Calculated properties

## bismuth orthoarsenate (BiAsO4) (Pmn21)
r2SCAN with spin-orbit coupling results
r2SCAN spin splitting at the valence band maximum: 29 meV
spin splitting at the bottom of the conduction band with the r2SCAN meta-GGA: 619 meV
valley splitting Δ_v of the valence band edge at the r²SCAN level: 0.000 meV

## RbBr3 (P21)
r2SCAN with spin-orbit coupling results
r2SCAN spin splitting at the valence band maximum: 16 meV
r2SCAN-calculated Rashba SOC parameter α of the VB edge: 0.15 eV Å
fraction of the valence-band-edge spin texture along a single axis (r2SCAN): 90 %
overall uniaxial spin fraction at the valence band maximum in r²SCAN: 81 %
spin splitting at the bottom of the conduction band with the r2SCAN meta-GGA: 28 meV